{"formula": "wurtzite AlN", "sg": "P63mc", "case": "Sb on N's site, charge -1, spin 1/2, about Cs symmetry", "xc": "PBEsol on HSE06 geometries", "combined contribution of all aluminum atoms to the net spin magnetisation [electrons]": 0.61, "combined contribution of all nitrogen atoms to the net spin magnetisation [electrons]": 0.39, "combined contribution of all antimony atoms to the net spin magnetisation [electrons]": 0.00}
{"formula": "alpha-Al2O3", "sg": "R-3c", "case": "Zn on Al's site next to Zn on Al's site, charge +1, spin 3/2, about C1 symmetry", "xc": "PBEsol on HSE06 geometries", "remark": "the ground state is unsure", "combined contribution of all aluminum atoms to the net spin magnetisation [electrons]": -0.01, "combined contribution of all oxygen atoms to the net spin magnetisation [electrons]": 2.65, "combined contribution of all zinc atoms to the net spin magnetisation [electrons]": 0.36}
{"formula": "baddeleyite (ZrO2)", "case": "Al-Al pair (AlZr–AlZr), -1 charge state, S = 1/2, symmetry close to C1", "xc": "DD-PBE0 on HSE06 geometries", "remark": "this charge is never the stable one", "combined contribution of all aluminum atoms to the net spin magnetisation [electrons]": -0.01, "combined contribution of all oxygen atoms to the net spin magnetisation [electrons]": 1.02, "combined contribution of all zirconium atoms to the net spin magnetisation [electrons]": -0.01}
{"formula": "bixbyite In2O3", "sg": "Ia-3, no. 206", "case": "Al-Al pair (AlIn–AlIn), charge state +1, total spin 1/2, In sites with CN = 6 (avg. In–O 2.18 Å) and CN = 6 (avg. 2.19 Å), point group ≈ C1", "xc": "PBEsol on HSE06 geometries", "combined contribution of all aluminum atoms to the net spin magnetisation [electrons]": -0.01, "combined contribution of all indium atoms to the net spin magnetisation [electrons]": 0.00, "combined contribution of all oxygen atoms to the net spin magnetisation [electrons]": 1.01}
{"formula": "HfZrO4", "sg": "Pc", "case": "Al on Zr's site next to Ti on Hf's site, polar orthorhombic phase, Hf and Zr in alternate (001) planes, charge -2, spin 1/2, about C1 symmetry", "xc": "DD-PBE0 on HSE06 geometries", "combined contribution of all aluminum atoms to the net spin magnetisation [electrons]": 0.00, "combined contribution of all hafnium atoms to the net spin magnetisation [electrons]": 0.01, "combined contribution of all oxygen atoms to the net spin magnetisation [electrons]": 0.08, "combined contribution of all titanium atoms to the net spin magnetisation [electrons]": 0.89, "combined contribution of all zirconium atoms to the net spin magnetisation [electrons]": 0.02}
{"formula": "α-quartz SiO2", "sg": "P3_221, no. 154", "case": "Na-Al pair (Na_i–Al_Si), +1 charge state, S = 1/2, symmetry close to C1", "xc": "DD-PBE0 on HSE06 geometries", "remark": "HSE06, which gave the structure, may spread the hole too far", "combined contribution of all aluminum atoms to the net spin magnetisation [electrons]": -0.01, "combined contribution of all sodium atoms to the net spin magnetisation [electrons]": 0.00, "combined contribution of all oxygen atoms to the net spin magnetisation [electrons]": 1.02, "combined contribution of all silicon atoms to the net spin magnetisation [electrons]": -0.01}
{"formula": "cassiterite (SnO2)", "case": "N-Al pair (NO–AlSn), q = -1, S = 1/2, approximately C_2v symmetry", "xc": "PBEsol on HSE06 geometries", "combined contribution of all aluminum atoms to the net spin magnetisation [electrons]": -0.01, "combined contribution of all nitrogen atoms to the net spin magnetisation [electrons]": 0.87, "combined contribution of all oxygen atoms to the net spin magnetisation [electrons]": 0.15, "combined contribution of all tin atoms to the net spin magnetisation [electrons]": -0.01}